DFT results

La3Ga5GeO14 in P321 / r²SCAN / electron density-of-states effective mass 0.45 m0 / effective density of states at the conduction band edge at 300 K 7.6e+18 cm⁻³ / energy separation to the next conduction band 0.99 eV / effective hole mass 4.4 m0 / density-of-states mass m$_d$* for holes 7.4 m0 / N$_v$ at 300 K 5e+20 cm⁻³
orthorhombic C$_5$H$_{11}$NO in Fdd2, no. 43 / r²SCAN+rVV10 / electron density-of-states effective mass 3.5 m0 / effective density of states at the conduction band edge at 300 K 1.7e+20 cm⁻³ / energy separation to the next conduction band 0.00 eV / effective hole mass 3.4 m0 / density-of-states mass m$_d$* for holes 3.2 m0 / N$_v$ at 300 K 1.5e+20 cm⁻³
orthorhombic RhAg$_3$F$_6$ in Fmmm, no. 69 / r²SCAN / electron density-of-states effective mass 0.63 m0 / effective density of states at the conduction band edge at 300 K 1.3e+19 cm⁻³ / energy separation to the next conduction band 1.47 eV / effective hole mass 3.0 m0 / density-of-states mass m$_d$* for holes 3.6 m0 / N$_v$ at 300 K 1.7e+20 cm⁻³
Cs2Li2ZrTe4 in C222 / r²SCAN+rVV10 / electron density-of-states effective mass 2.2 m0 / effective density of states at the conduction band edge at 300 K 8e+19 cm⁻³ / energy separation to the next conduction band 0.09 eV / effective hole mass 0.78 m0 / density-of-states mass m$_d$* for holes 0.76 m0 / N$_v$ at 300 K 1.7e+19 cm⁻³
monoclinic C$_6$H$_{16}$Cl$_4$MnN$_2$ in P2$_1$/m, no. 11 / r²SCAN+rVV10 / electron density-of-states effective mass 26 m0 / effective density of states at the conduction band edge at 300 K 3.3e+21 cm⁻³ / energy offset of the next same-spin conduction band 0.00 eV / density-of-states mass m$_d$* for holes 16 m0 / N$_v$ at 300 K 1.6e+21 cm⁻³ / ΔE to next VB (same spin) 0.00 eV
orthorhombic GaY$_3$Te$_6$ in Cmc2$_1$, no. 36 / r²SCAN+rVV10 / electron density-of-states effective mass 0.89 m0 / effective density of states at the conduction band edge at 300 K 2.1e+19 cm⁻³ / energy separation to the next conduction band 0.22 eV / effective hole mass 0.47 m0 / density-of-states mass m$_d$* for holes 1.5 m0 / N$_v$ at 300 K 4.7e+19 cm⁻³
monoclinic Np$_2$LiK$_2$S$_6$ in C2/m, no. 12 / r²SCAN+rVV10 / electron density-of-states effective mass 5.7 m0 / effective density of states at the conduction band edge at 300 K 3.4e+20 cm⁻³ / energy offset of the next same-spin conduction band 0.10 eV / effective hole mass 3.3 m0 / density-of-states mass m$_d$* for holes 4.7 m0 / N$_v$ at 300 K 2.6e+20 cm⁻³
monoclinic PaCs$_2$I$_4$Cl$_2$ in C2/m, no. 12 / r²SCAN+rVV10 / electron density-of-states effective mass 9.5 m0 / effective density of states at the conduction band edge at 300 K 7.4e+20 cm⁻³ / energy offset of the next same-spin conduction band 0.00 eV / separation between the spin-up and spin-down conduction band minima 0.50 eV / density-of-states mass m$_d$* for holes 19 m0 / N$_v$ at 300 K 2.1e+21 cm⁻³
monoclinic CaSbO$_2$I in P2$_1$/m, no. 11 / r²SCAN / electron density-of-states effective mass 2.7 m0 / effective density of states at the conduction band edge at 300 K 1.1e+20 cm⁻³ / energy separation to the next conduction band 0.40 eV / effective hole mass 0.97 m0 / density-of-states mass m$_d$* for holes 1.6 m0 / N$_v$ at 300 K 5.1e+19 cm⁻³
cubic Al$_4$La$_{17}$Ge$_9$N$_{33}$ in F$\bar{4}$3m, no. 216 / r²SCAN / electron density-of-states effective mass 1.6 m0 / effective density of states at the conduction band edge at 300 K 5.2e+19 cm⁻³ / energy separation to the next conduction band 0.00 eV / effective hole mass 1.7 m0 / density-of-states mass m$_d$* for holes 1.7 m0 / N$_v$ at 300 K 5.5e+19 cm⁻³
rhombohedral ZrBaO$_3$ in R$\bar{3}$c, no. 167 / r²SCAN / electron density-of-states effective mass 1.5 m0 / effective density of states at the conduction band edge at 300 K 4.8e+19 cm⁻³ / energy separation to the next conduction band 0.00 eV / effective hole mass 2.1 m0 / density-of-states mass m$_d$* for holes 7.3 m0 / N$_v$ at 300 K 4.9e+20 cm⁻³
tetragonal MgNaRbTe$_2$ in I$\bar{4}$m2, no. 119 / r²SCAN+rVV10 / electron density-of-states effective mass 0.23 m0 / effective density of states at the conduction band edge at 300 K 2.8e+18 cm⁻³ / energy separation to the next conduction band 0.78 eV / effective hole mass 0.91 m0 / density-of-states mass m$_d$* for holes 2.6 m0 / N$_v$ at 300 K 1.1e+20 cm⁻³
monoclinic ordered K$_{0.75}$Na$_{0.25}$Si in P2$_1$/c, no. 14 / r²SCAN / electron density-of-states effective mass 1.3 m0 / effective density of states at the conduction band edge at 300 K 3.7e+19 cm⁻³ / energy separation to the next conduction band 0.16 eV / effective hole mass 1.4 m0 / density-of-states mass m$_d$* for holes 2.6 m0 / N$_v$ at 300 K 1.1e+20 cm⁻³
monoclinic Ni$_2$BaS$_4$ in P2$_1$/m, no. 11 / r²SCAN / electron density-of-states effective mass 2.3 m0 / effective density of states at the conduction band edge at 300 K 8.9e+19 cm⁻³ / energy separation to the next conduction band 0.29 eV / effective hole mass 3.3 m0 / density-of-states mass m$_d$* for holes 3.7 m0 / N$_v$ at 300 K 1.8e+20 cm⁻³
half-Heusler PdScSb / r²SCAN / electron density-of-states effective mass 2.6 m0 / effective density of states at the conduction band edge at 300 K 1.1e+20 cm⁻³ / energy separation to the next conduction band 0.94 eV / effective hole mass 0.34 m0 / density-of-states mass m$_d$* for holes 1.1 m0 / N$_v$ at 300 K 2.8e+19 cm⁻³
hexagonal RbGaH$_2$P$_2$O$_6$ in P6$_3$mc, no. 186 / r²SCAN / electron density-of-states effective mass 0.59 m0 / effective density of states at the conduction band edge at 300 K 1.1e+19 cm⁻³ / energy separation to the next conduction band 0.18 eV / effective hole mass 1.9 m0 / density-of-states mass m$_d$* for holes 3.7 m0 / N$_v$ at 300 K 1.8e+20 cm⁻³